Computed values

r2SCAN+rVV10 predicts that the (100) In₃PTe₃ surface [Pmn2₁] has an electron affinity at the semilocal level of 4.61 eV and a semi-local DFT ionization potential (IP) of 4.84 eV.
r2SCAN+rVV10 predicts that the (0001) MgSn₂As₂ surface [R-3m] has a work function φ of 3.99 eV.
HSE06, as a correction to r2SCAN+rVV10 gives the (20-1) alpha-Ga₄GeO₈ surface [C2/m] a HSE06 ionization potential of 10.12 eV and an electron affinity (EA) from the HSE06 hybrid functional of 5.80 eV.
r2SCAN predicts that the (012) ordered NiGe₀.₂₅Si₀.₇₅ surface [P2₁/m] (remark: on (012), next to Ni) has a DFT-r2SCAN reaction barrier for H₂ dissociation starting from the free molecule and clean surface of 0.38 eV and a transition-state (TS) energy for H₂ splitting at the r2SCAN level of 0.38 eV.
r2SCAN predicts that Zr3Ni2Zn9 [Immm] has a V/N of 15.2 Å3/atom.
HSE06 predicts that Ba₂UO₅ [C2/c] has a N_v*K* (electrons, HSE06) of 2, a HSE06 electron effective mass along the lightest direction of 3.97 m_0, a minimum vertical separation between the two lowest conduction bands near the CBM (HSE06) of 0.06 eV, an assured n-type complexity factor calculated with the HSE06 hybrid functional of 1.8, an assured DOS mass m_d* for electrons from HSE06 of 8.86 m_0 and a min[E_CB2(k) − E_CB1(k)] for k near the CBM (HSE06, up to 5 eV) of 0.06 eV.
r2SCAN+rVV10 predicts that NbTeSe [R3m] has an E_f of -0.77 eV atom⁻¹.
r2SCAN gives the (10-10) Er₃CuAl₃Ge₂ surface [P-62m] a work function φ of 3.06 eV.